First-principles data

LDA predicts that rhombohedral TlBiTe2 in R-3m has a volume of 32.3 Å³/atom.